{"formula": "AlGa₃N₄", "sg": "Pm, no. 6", "xc": "derived from HSE06 and from an estimate of the branch point (r2SCAN+rVV10)", "shifted CNL position E_CNL − E_C [eV]": -1.227}